First-principles data

Sc2AlF9 [P-3m1], (01-11) surface, ending in half a plane of F over F and Sc2AlF6 by r²SCAN -> outward relaxation of surface F atoms relative to the slab center 0.02 angstrom
YNiGaGe2 [Cmmm], (131) facet, outermost layer NiGaGe2, subsurface 2 Y by r²SCAN -> outward relaxation of surface Ni atoms relative to the slab center -0.35 angstrom, outward relaxation of surface Ga atoms relative to the slab center -0.26 angstrom
SbP2O6 [Cmcm], (100) facet, outermost layer half a plane of Sb, subsurface 2 O by r²SCAN -> outward relaxation of surface Sb atoms relative to the slab center -0.45 angstrom
TaCo4Ga3 [I4/mmm], (101) surface, ending in half a plane of Ga over Co, Ga, Co and Ta by r²SCAN -> outward relaxation of surface Ga atoms relative to the slab center -0.19 angstrom